Crystal  Symmetry  Functional  Result
MgCu₂I₄  I4̄2m  MACE-MPA-0 (machine-learned potential)  C44 9.90 GPa; Γ-point frequency of the computational cell's topmost phonon branch 229.3 cm^-1; Poisson's ratio (Voigt–Reuss–Hill average) 0.285; longitudinal sound velocity vl (polycrystalline) 2.403 km s⁻¹; polycrystalline shear wave velocity 1.317 km s⁻¹; Debye temperature derived from elastic moduli 134.7 K
Na3Ag3As2  R-3m  PBEsol  C44 11.10 GPa; Γ-point frequency of the computational cell's topmost phonon branch 260.4 cm^-1; Poisson's ratio (Voigt–Reuss–Hill average) 0.331; longitudinal sound velocity vl (polycrystalline) 3.255 km s⁻¹; polycrystalline shear wave velocity 1.638 km s⁻¹; Debye temperature derived from elastic moduli 193.2 K
Zn₃BeS₄  P4̄m2  MACE-MPA-0+D3(BJ) (machine-learned potential)  C44 53.94 GPa; Poisson's ratio (Voigt–Reuss–Hill average) 0.307; longitudinal sound velocity vl (polycrystalline) 5.945 km s⁻¹; polycrystalline shear wave velocity 3.137 km s⁻¹; Debye temperature derived from elastic moduli 398.4 K
Zn₃Ni₃Ge  R3̄m  PET-OMat-S (machine-learned potential)  C44 37.87 GPa; Poisson's ratio (Voigt–Reuss–Hill average) 0.362; longitudinal sound velocity vl (polycrystalline) 4.800 km s⁻¹; polycrystalline shear wave velocity 2.234 km s⁻¹; Debye temperature derived from elastic moduli 314.9 K
Li3BiS4  I-42m  PET-OMAD-S (machine-learned potential)  C44 18.32 GPa; Poisson's ratio (Voigt–Reuss–Hill average) 0.299; longitudinal sound velocity vl (polycrystalline) 3.825 km s⁻¹; polycrystalline shear wave velocity 2.048 km s⁻¹; Debye temperature derived from elastic moduli 243.1 K
GaSn₂Zr  I4/mmm  HSE06  C44 21.31 GPa
MgTaGe  P4/nmm  PET-OMAD-S (machine-learned potential)  C44 47.17 GPa; Poisson's ratio (Voigt–Reuss–Hill average) 0.296
AlMn₃Cr₂  P4/mmm  MACE-MPA-0 (machine-learned potential)  C44 119.7 GPa; Poisson's ratio (Voigt–Reuss–Hill average) 0.209; longitudinal sound velocity vl (polycrystalline) 6.502 km s⁻¹; polycrystalline shear wave velocity 3.945 km s⁻¹; Debye temperature derived from elastic moduli 570.7 K
Ti₃BC₃  P4/mmm  PET-OMAD-S (machine-learned potential)  C44 66.74 GPa; Poisson's ratio (Voigt–Reuss–Hill average) 0.261; longitudinal sound velocity vl (polycrystalline) 8.952 km s⁻¹; polycrystalline shear wave velocity 5.094 km s⁻¹; Debye temperature derived from elastic moduli 790.7 K
MgCaTe₂  R3̄m  PET-OMAD-S (machine-learned potential)  C44 31.37 GPa; Poisson's ratio (Voigt–Reuss–Hill average) 0.247; longitudinal sound velocity vl (polycrystalline) 4.231 km s⁻¹; polycrystalline shear wave velocity 2.451 km s⁻¹; Debye temperature derived from elastic moduli 265.8 K
BaB₂C₂  I4/mcm  PET-OMAD-S (machine-learned potential)  C44 53.23 GPa; Poisson's ratio (Voigt–Reuss–Hill average) 0.226; longitudinal sound velocity vl (polycrystalline) 7.133 km s⁻¹; polycrystalline shear wave velocity 4.247 km s⁻¹; Debye temperature derived from elastic moduli 595.5 K
Ni₂Y₂Te  P6̄m2  PET-OMat-S (machine-learned potential)  C44 33.79 GPa; Poisson's ratio (Voigt–Reuss–Hill average) 0.353; longitudinal sound velocity vl (polycrystalline) 4.169 km s⁻¹; polycrystalline shear wave velocity 1.988 km s⁻¹; Debye temperature derived from elastic moduli 236.3 K
Al₅CuTi  P4/mmm  PET-OMat-S (machine-learned potential)  C44 47.33 GPa; Poisson's ratio (Voigt–Reuss–Hill average) 0.302; longitudinal sound velocity vl (polycrystalline) 6.446 km s⁻¹; polycrystalline shear wave velocity 3.435 km s⁻¹; Debye temperature derived from elastic moduli 453.4 K
SnSiSe3  R-3  PBEsol  C44 24.20 GPa; Γ-point frequency of the computational cell's topmost phonon branch 358.8 cm^-1; Poisson's ratio (Voigt–Reuss–Hill average) 0.303; longitudinal sound velocity vl (polycrystalline) 3.574 km s⁻¹; polycrystalline shear wave velocity 1.900 km s⁻¹; Debye temperature derived from elastic moduli 218.3 K
GaBP₂  P4̄m2  PET-OMAD-S (machine-learned potential)  C44 86.47 GPa; Poisson's ratio (Voigt–Reuss–Hill average) 0.244; Vickers hardness (empirical model) 10.70 GPa; longitudinal sound velocity vl (polycrystalline) 7.384 km s⁻¹; polycrystalline shear wave velocity 4.297 km s⁻¹; Debye temperature derived from elastic moduli 570.3 K
Ga₃AgP₂Se₂  P4̄m2  PET-OMAD-S (machine-learned potential)  C44 35.83 GPa; Poisson's ratio (Voigt–Reuss–Hill average) 0.307; longitudinal sound velocity vl (polycrystalline) 4.598 km s⁻¹; polycrystalline shear wave velocity 2.428 km s⁻¹; Debye temperature derived from elastic moduli 287.8 K